First-principles data

## GaB4As5 (space group Imm2), (100) surface, film thickness 3.5 Å
PBEsol+D3(BJ) results
electron affinity χ: 4.14 eV

## HgVO3 (space group P-1), free-standing 2D crystal, 2-layer
HSE06+D3(BJ) results
electron affinity χ: 5.00 eV

## Rb2NbO3F (space group I4mm), (100) surface, film thickness 4.0 Å
DFT-HSE06 results
electron affinity χ: 0.83 eV

## AgF2H (space group R-3m), (11-20) surface, film thickness 7.4 Å
revTPSS results
electron affinity χ: 3.91 eV